r2SCAN with independent particles and HSE06's gap predicts that ScTa2O2N3 in Cmcm has a high-frequency dielectric constant ε∞ in the independent-particle approximation of 6.46, a spread of the absorption onset energy E_onset between polarisations of 0.86 eV, a theoretical maximum solar cell efficiency for a film 500 nm thick of 9.8 % and an α(589 nm) of 0.00 per μm.

an independent-particle absorption spectrum (r2SCAN+rVV10, shifted to HSE06's gap) gives the Cs-Au compound CsAu in Pm-3m a high-frequency dielectric constant ε∞ in the independent-particle approximation of 6.44, a spread of the absorption onset energy E_onset between polarisations of 0.00 eV and a computed absorption onset offset E_onset − Eg of 0.59 eV.

r2SCAN with independent particles and HSE06's gap predicts that LiMoO2(AsO4) in Pna21 has a high-frequency dielectric constant ε∞ in the independent-particle approximation of 3.50, an Abbe value of 25.9, a spread of the absorption onset energy E_onset between polarisations of 0.08 eV and an α(589 nm) of 0.00 per μm.

r2SCAN+rVV10 with independent particles and HSE06's gap gives the potassium copper telluride KCu3Te2 in C2/m a high-frequency dielectric constant ε∞ in the independent-particle approximation of 8.84, a spread of the absorption onset energy E_onset between polarisations of 0.26 eV, a theoretical maximum solar cell efficiency for a film 30 nm thick of 8.7 % and an α(589 nm) of 9.13 per μm.

r2SCAN+rVV10 with independent particles and HSE06's gap gives Ca4YO4N in I4/mmm a high-frequency dielectric constant ε∞ in the independent-particle approximation of 4.24, a spread of the absorption onset energy E_onset between polarisations of 1.15 eV, a theoretical maximum solar cell efficiency for a film 500 nm thick of 22.1 % and an α(589 nm) of 4.85 per μm.

r2SCAN+rVV10 with independent particles and HSE06's gap predicts that the indium gallium selenide InGaSe2 in R3m has a high-frequency dielectric constant ε∞ in the independent-particle approximation of 7.47, a spread of the absorption onset energy E_onset between polarisations of 0.99 eV, a theoretical maximum solar cell efficiency for a film 500 nm thick of 26.0 % and an α(589 nm) of 2.01 per μm.

r2SCAN+rVV10 with independent particles and HSE06's gap gives the strontium indium rhodium oxide Sr3InRhO6 in R-3c a high-frequency dielectric constant ε∞ in the independent-particle approximation of 4.32, an Abbe value of 26.4, a spread of the absorption onset energy E_onset between polarisations of 0.03 eV and an α(589 nm) of 0.00 per μm.

r2SCAN+rVV10 with independent particles and HSE06's gap gives P4S3 in R3m a high-frequency dielectric constant ε∞ in the independent-particle approximation of 5.85, an Abbe value of 14.8, a spread of the absorption onset energy E_onset between polarisations of 0.05 eV, a theoretical maximum solar cell efficiency for a film 500 nm thick of 0.4 % and an α(589 nm) of 0.00 per μm.

r2SCAN+rVV10 with independent particles and r2SCAN+rVV10's gap gives K2AgAs in Cmcm a high-frequency dielectric constant ε∞ in the independent-particle approximation of 7.29 and a spread of the absorption onset energy E_onset between polarisations of 0.15 eV.

an independent-particle absorption spectrum (r2SCAN, shifted to HSE06's gap) gives the sodium gold hydride NaAuH3 in C2/m a high-frequency dielectric constant ε∞ in the independent-particle approximation of 18.45, a long-wavelength birefringence in the independent-particle approximation of 2.211, a long-wavelength refractive index (IPA) of 4.30, a spread of the absorption onset energy E_onset between polarisations of 0.87 eV and a computed absorption onset offset E_onset − Eg of 0.12 eV.

an independent-particle absorption spectrum (r2SCAN, shifted to HSE06's gap) gives GaBP2 in R3m a high-frequency dielectric constant ε∞ in the independent-particle approximation of 8.99, a long-wavelength birefringence in the independent-particle approximation of 0.045, a long-wavelength refractive index (IPA) of 3.00, a spread of the absorption onset energy E_onset between polarisations of 0.58 eV and a computed absorption onset offset E_onset − Eg of 1.62 eV.

r2SCAN with independent particles and HSE06's gap predicts that KBaGeP2 in Fmmm (gap: HSE06, wavelength: 589, thickness: 50) has a high-frequency dielectric constant ε∞ in the independent-particle approximation of 8.63.

r2SCAN+rVV10 with independent particles and r2SCAN+rVV10's gap gives half-Heusler ScPtSb in F-43m a high-frequency dielectric constant ε∞ in the independent-particle approximation of 15.99 and a spread of the absorption onset energy E_onset between polarisations of 0.00 eV.

r2SCAN+rVV10 with independent particles and HSE06's gap predicts that the potassium nickel carbide K2NiC2 in P-3m1 has a high-frequency dielectric constant ε∞ in the independent-particle approximation of 9.85, a spread of the absorption onset energy E_onset between polarisations of 0.18 eV, a theoretical maximum solar cell efficiency for a film 500 nm thick of 32.7 % and an α(589 nm) of 30.63 per μm.

an independent-particle absorption spectrum (r2SCAN+rVV10, shifted to HSE06's gap) predicts that K3BP2 in C2/c has a high-frequency dielectric constant ε∞ in the independent-particle approximation of 4.62, a spread of the absorption onset energy E_onset between polarisations of 0.39 eV and a computed absorption onset offset E_onset − Eg of 0.43 eV.

r2SCAN with independent particles and HSE06's gap predicts that K4SeS in R-3m has a high-frequency dielectric constant ε∞ in the independent-particle approximation of 3.16, an Abbe value of 12.0, a spread of the absorption onset energy E_onset between polarisations of 0.09 eV, a theoretical maximum solar cell efficiency for a film 500 nm thick of 2.6 % and an α(589 nm) of 0.00 per μm.